First-principles data

1. BiSbTe3, sheet: PBEsol IP 5.14 eV
2. SnGeSeTe (Pmc21), nanosheet, 2-layer: rev-vdW-DF2 (remark: doubtful) cleaving energy 0.49 J m⁻²
3. In5GaN6 (Pmm2): PBE calculated energy gap between occupied and unoccupied states 0.000 eV
4. t-HfO2(1 0 0), 8.9 Å thin film: rSCAN calculated lowest direct bandgap 3.812 eV; vs expt.: bulk HfO2 (phase not stated): smallest direct gap = 5.9 eV
5. SiSn (Cm): PET-MAD-S 1.6 (machine-learned potential) formation energy from the elements 0.14 eV/atom
6. NaCl-type CaTe(0 0 1), 9.4 Å thin film: r2SCAN calculated lowest direct bandgap 2.130 eV
7. Ni2Cu3, (001) film, about 12 Å thick ({110} on the underlying cubic axes), with Rh for the outermost Cu: vdW-DF-C09 total magnetic moment per atom 0.21 μB/atom
8. SiGe (C2/c), (001) surface, 11.1 Å film, hydrogen-capped: LDA (remark: doubtful: it includes the strain energy of another functional's geometry) surface formation energy with respect to the bulk and H2 molecules 0.133 J m⁻²
9. wurtzite CdSe (P63mc), (10-10) surface, 3.7 Å film: HSE06@PBE electron affinity (EA) 3.59 eV; vs expt.: CdSe (P63mc): electron affinity = 4.95 eV (approximate value)
10. Na3Y3Se5S (Cm): SevenNet-0 (machine-learned potential) average volume per atom 25.6 A^3/atom
11. YIn3, (111) film, about 10 Å thick: r²SCAN+rVV10 workfunction 4.12 eV
12. TlSbO2 (P4mm), Zn substitutional on Tl, 12.5% Zn-doped, at a (001) biaxial strain of -2.25% (ordered structure's axes): HSE06@PBE calculated width of the largest electronic gap close to EF 1.187 eV, calculated energy gap between occupied and unoccupied states 0.639 eV, net spin magnetisation per cell 1 μB, highest spin moment of any atom 0.168 μB
13. ZnCd3O4 (P-43m), neutral Zn vacancy, 32-atom cell: PBE (remark: doubtful: the moment doesn't fit the electron count, so bands are partly filled on this k-mesh) calculated energy gap between occupied and unoccupied states 0.000 eV
14. Na4Se5S (Cm): PET-OMat-S+D3(BJ) (machine-learned potential) transverse sound velocity vt of the polycrystalline aggregate 1.756 km/s, Debye temperature from elastic constants 205.3 K
15. Bi2O2Te, thin (101)-oriented layer, about 8 Å thick, orientation given in the ordered crystal's axes, with arsenic in place of the outermost bismuth: PBEsol electron affinity (EA) 4.60 eV
16. Sb2STe2 (C2/m), nanosheet, 1-layer slab: PBE+D3(BJ) formation energy from the elements -0.09 eV/atom